First-principles data

Compound  Case  Theory  Remark  H-O distance at the transition state (a bond that the reaction forms) [Å]  Ti-O distance at the transition state (a bond that the reaction forms) [Å]  O-H distance at the transition state (a bond that the reaction breaks) [Å]  Ti-O distance at the transition state (a bond that the reaction breaks) [Å]  Lower bound on the transition state's imaginary frequency [cm-1]
α-cristobalite SiO2(101) at a hydroxyl coverage of 4.9 nm⁻² (one OH per silanol Si)  reaction Sn-O-H* + Ti(OMe)4 → Sn-O-Ti(OMe)3* + MeOH (next cycle's ligand exchange; following O-H* + SnCl4 → O-SnCl3* + HCl and then O-SnCl3* + H2O → O-SnCl2(OH)* + HCl and then O-SnCl2(OH)* + H2O → O-SnCl(OH)2* + HCl and then O-SnCl(OH)2* + H2O → O-Sn(OH)3* + HCl; the grafted Sn is bonded to one O and one OH of the surface), lateral cell size 1.63 nm²  r2SCAN+rVV10  other bonds change too; the starting surface has a lower form  1.19  2.14  1.24  2.02  861